When the recoil ejection of Zn from the surface of unpassivated a-InGaZnO4 (one trajectory with 11.84 eV imparted along the outward normal to Zn lying 1.55 Å below the uppermost atom and held to the surface by 3 Zn-O bonds, 1.16 nm² surface cell at 0 K) is calculated with r2SCAN molecular dynamics (remark: a learned potential made the glass), the force on zinc directed back towards the surface at 8.98 fs is 2.27 eV/Å, the force on zinc directed back towards the surface at 18.62 fs is 3.34 eV/Å, the force on zinc directed back towards the surface at 27.28 fs is 3.96 eV/Å, the force on zinc directed back towards the surface at 38.97 fs is 3.67 eV/Å, the force on zinc directed back towards the surface at 52.67 fs is 2.66 eV/Å and the force on zinc directed back towards the surface at 68.83 fs is 2.21 eV/Å.